Compound  Case  Theory  Remark  Result
amorphous InGaZnO₄ quenched at 270 K/ps  O atom (bonded to 3 Ga; to 2 Ga without the defect; 2.74 Å from the defect) at an O vacancy holding one H (charge -1; as H on metal; the missing O was bonded to 1 In and 2 Ga; nearest metals Ga at 1.7 Å, Ga at 1.8 Å, In at 2.5 Å, Ga at 3.4 Å and Zn at 3.4 Å)  LAK on r2SCAN geometries  such values missed their lab check; a learned potential made the glass; metals trap two of the electrons, and in HSE06 such forms are almost never as stable as charge +1; includes a lasting rearrangement of the glass  C_Q (e²qQ/h) of ¹⁷O 5.55 MHz
a-InGaZnO (In:Ga:Zn = 1:1:2)  O atom (bonded to 1 Ga and 3 Zn; to 1 Ga and 2 Zn without the defect; 2.58 Å from the defect) at an O vacancy holding two H (charge 0; as two H on metals; the missing O was bonded to 1 In, 1 Ga and 2 Zn; nearest metals In at 1.9 Å, Zn at 2.4 Å, Zn at 2.4 Å, Ga at 2.7 Å and Zn at 3.4 Å)  LAK on r2SCAN geometries  such values missed their lab check; a learned potential made the glass; includes a lasting rearrangement of the glass  C_Q (e²qQ/h) of ¹⁷O 2.03 MHz
amorphous InZnO_x (In/Zn = 1/1)  O atom (bonded to 2 In and 1 Zn; 2.86 Å from the defect) at an O vacancy (charge +2; the missing O was bonded to 4 In; nearest metals In at 2.1 Å, In at 2.3 Å, In at 2.6 Å, In at 2.7 Å and Zn at 3.0 Å)  r2SCAN meta-GGA  such values missed their lab check; a learned potential made the glass; includes a lasting rearrangement of the glass  C_Q (e²qQ/h) of ¹⁷O 5.03 MHz; asymmetry parameter of the nuclear quadrupole interaction 0.16
a-InGaZnO (In:Ga:Zn = 2:2:1)  O atom (bonded to 2 In and 2 Ga at 1.86 to 2.23 Å), defect-free, melt-quenched sample 7  r2SCAN meta-GGA  such values missed their lab check; a learned potential made the glass  C_Q (e²qQ/h) of ¹⁷O -2.37 MHz; asymmetry parameter of the nuclear quadrupole interaction 0.63
amorphous In-Ga-Zn oxide (In:Ga:Zn = 3:1:2)  O atom (bonded to 3 In and 1 Zn at 2.00 to 2.24 Å), defect-free, quenched sample 5  r2SCAN meta-GGA  such values missed their lab check; a learned potential made the glass  C_Q (e²qQ/h) of ¹⁷O 1.60 MHz; asymmetry parameter of the nuclear quadrupole interaction 0.64
amorphous In-Ga oxide (In:Ga = 1:1)  O atom (bonded to 2 In and 1 Ga at 1.84 to 2.20 Å) (the higher in coupling of 2 such), defect-free, quenched sample 2  HSE06 on r2SCAN geometries  such values missed their lab check; a learned potential made the glass  C_Q (e²qQ/h) of ¹⁷O 6.75 MHz
amorphous GaZnO_x (Ga/Zn = 5/1)  O atom (bonded to 3 Ga; to 2 Ga without the defect; 2.97 Å from the defect) at an O vacancy (charge 0; the missing O was bonded to 3 Ga; nearest metals Ga at 1.4 Å, Ga at 1.5 Å, Ga at 2.1 Å, Ga at 3.2 Å and Ga at 3.3 Å)  r2SCAN meta-GGA  such values missed their lab check; a learned potential made the glass  C_Q (e²qQ/h) of ¹⁷O 6.15 MHz; asymmetry parameter of the nuclear quadrupole interaction 0.16
a-InGaZnO (In:Ga:Zn = 2:1:1)  O atom (bonded to 2 In, 1 Ga and 1 Zn; 3.82 Å from the defect) at interstitial H (charge -1; as a hydroxyl; nearest metals Zn at 2.1 Å, Zn at 2.3 Å, Ga at 2.3 Å, In at 2.7 Å and In at 3.0 Å)  r2SCAN meta-GGA  such values missed their lab check; a learned potential made the glass; it may ionize in a larger cell; metals trap two of the electrons, and in HSE06 such forms are almost never as stable as charge +1  C_Q (e²qQ/h) of ¹⁷O 3.22 MHz; asymmetry parameter of the nuclear quadrupole interaction 0.13
a-InGaZnO (In:Ga:Zn = 4:2:3)  O atom (bonded to 2 In and 2 Zn at 1.90 to 2.48 Å), defect-free, melt-quenched sample 6  LAK on r2SCAN geometries  such values missed their lab check; a learned potential made the glass  C_Q (e²qQ/h) of ¹⁷O 2.09 MHz
a-InGaZnO (In:Ga:Zn = 1:4:1)  O atom (bonded to 2 Ga and 1 Zn; 3.84 Å from the defect) at interstitial H (charge +1; as a hydroxyl; nearest metals Ga at 2.5 Å, Zn at 2.5 Å, In at 3.0 Å, Ga at 3.4 Å and In at 3.4 Å)  r2SCAN meta-GGA  such values missed their lab check; a learned potential made the glass  C_Q (e²qQ/h) of ¹⁷O 5.74 MHz; asymmetry parameter of the nuclear quadrupole interaction 0.34
a-InGaZnO (In:Ga:Zn = 10:1:1)  O atom (neighbours In at 2.14 Å (which has 5 O), In at 2.17 Å (5 O), In at 2.22 Å (5 O), In at 2.31 Å (6 O); 2.76 Å from the defect) at an O vacancy holding one H (charge +1; as H on metal; the missing O was bonded to 2 In and 1 Ga; nearest metals Ga at 2.0 Å, In at 2.4 Å, In at 2.7 Å, In at 3.1 Å and In at 3.3 Å)  HSE06 on r2SCAN geometries  such values missed their lab check; a learned potential made the glass; the sign means little, as η is near 1  C_Q (e²qQ/h) of ¹⁷O 2.92 MHz; asymmetry parameter of the nuclear quadrupole interaction 0.89
a-InGaZnO (In:Ga:Zn = 3:2:1)  O atom (bonded to 3 In and 1 Zn at 1.99 to 2.27 Å), defect-free, melt-quenched sample 2  r2SCAN meta-GGA  such values missed their lab check; a learned potential made the glass  C_Q (e²qQ/h) of ¹⁷O 1.76 MHz; asymmetry parameter of the nuclear quadrupole interaction 0.46
amorphous GaZnO_x (Ga/Zn = 1/1)  O atom (of a hydroxyl; neighbours Ga at 1.83 Å (which has 4 O), Zn at 2.03 Å (4 O); H at 0.997 Å; 1.0 Å from the defect) at interstitial H (charge -1; as a hydroxyl; nearest metals Zn at 2.3 Å, Ga at 2.3 Å, Ga at 2.5 Å, Ga at 3.2 Å and Zn at 3.3 Å)  LAK on r2SCAN geometries  such values missed their lab check; a learned potential made the glass; it may ionize in a larger cell; metals trap two of the electrons, and in HSE06 such forms are almost never as stable as charge +1; includes a lasting rearrangement of the glass  C_Q (e²qQ/h) of ¹⁷O 6.60 MHz; asymmetry parameter of the nuclear quadrupole interaction 0.48
amorphous In-Ga-Zn oxide (In:Ga:Zn = 3:1:1)  O atom (bonded to 3 In and 1 Zn; 2.82 Å from the defect) at an O vacancy holding two H (charge +2; as one H on metal and a hydroxyl; the missing O was bonded to 2 In and 2 Zn; nearest metals In at 2.0 Å, Zn at 2.2 Å, In at 2.4 Å, Zn at 2.7 Å and Zn at 3.1 Å)  LAK on r2SCAN geometries  such values missed their lab check; a learned potential made the glass  C_Q (e²qQ/h) of ¹⁷O 2.33 MHz
a-InGaZnO (In:Ga:Zn = 1:3:6)  O atom (bonded to 1 In, 2 Ga and 1 Zn; 3.17 Å from the defect) at an O vacancy holding one H (charge +1; as H on metal; the missing O was bonded to 1 Ga and 3 Zn; nearest metals Zn at 1.7 Å, Zn at 1.9 Å, Zn at 2.2 Å, Ga at 2.9 Å and Zn at 2.9 Å)  LAK on r2SCAN geometries  such values missed their lab check; a learned potential made the glass  C_Q (e²qQ/h) of ¹⁷O 3.44 MHz